Q: What does DFT-r2SCAN give for the terbium aluminum boride TbAlB4 (Cmmm)?
A: The current spin polarization P (majority minus minority) is 0.00 %.

Task: estimate the DFT-HSE06 result for the cesium lithium bismuth oxide Cs2LiBiO3 (P2_1/m).
Answer: average volume per atom 25.5 A^3/atom

Task: estimate the DFT-r2SCAN result for SnGeTe2 (Cm).
Answer: formation energy from the elements -0.14 eV/atom

Task: estimate the DFT-r2SCAN result for Be2B2O5 (Imm2).
Answer: formation energy from the elements -2.65 eV/atom

Q: What does phonons alone in r2SCAN, at 300 K give for the K-Au compound KAu5 (P6/mmm)?
A: The mean free path of conduction electrons at room temperature with the r2SCAN meta-GGA is 16.0 nm.

Task: estimate the optB86b-vdW result for LaZnSb2 (P21/c).
Answer: average volume per atom 26.6 A^3/atom

Task: estimate the r2SCAN+rVV10 result for the cesium manganese phosphide CsMnP (P4/nmm) (temperature: 300) (remark: without scattering by spins).
Answer: largest principal value of the r2SCAN BTE lattice thermal conductivity tensor at room temperature 5.07 W/m·K, isotope-pure κph at room temperature, averaged over directions (BTE, r2SCAN) 3.79 W/m·K, lattice thermal conductivity along the a axis at room temperature from the Boltzmann transport equation with r2SCAN 5.07 W/m·K, lattice thermal conductivity along the b axis at room temperature (BTE, r2SCAN) 5.07 W/m·K and κph ∥ c (300 K, BTE, r2SCAN) 1.22 W/m·K

Q: What does DFT-r2SCAN give for the Co-Cu-Al compound CoCuAl3 (C2/m) (spin-orbit: if heavy)?
A: The electrical resistivity due to phonon scattering at room temperature in the direction of highest conductivity (r²SCAN plus any spin-orbit coupling correction) is 5.43 uOhm cm, the maximum-to-minimum directional resistivity ratio from r2SCAN with any spin-orbit coupling correction is 1.80, the r2SCAN Ziman electron-phonon resistivity at 77 K, SOC-corrected where applicable is 0.64 uOhm cm, the relative increase in electron-phonon resistivity with temperature at room temperature in r²SCAN (spin-orbit correction included, if any) is 0.407 % per K, the Drude relaxation time at room temperature (r2SCAN, with any spin-orbit correction) is 32.8 fs and the unscreened plasma frequency ωp from the r²SCAN functional is 4.47 eV.

Task: estimate the r2SCAN+U result for the aluminum tungsten oxide AlWO3 (R3c).
Answer: theoretical density 8.32 g/cm³ and energy relative to competing phases 250 meV per atom

Q: What does DFT-r2SCAN give for TaBO4 (I41/amd) (temperature: 300)?
A: The κph ∥ c (300 K, BTE, r2SCAN) is 51.80 W/m·K.

Q: What does r2SCAN+U give for Al2Ni2AgCs5O10 (Fmm2)?
A: The formation energy from the elements is -1.75 eV/atom.

Q: What does DFT-r2SCAN give for a (2 1 0)-oriented surface of rhodium antimonide Rh2Sb (Fm-3m)?
A: The E_surf is 1.41 J/m².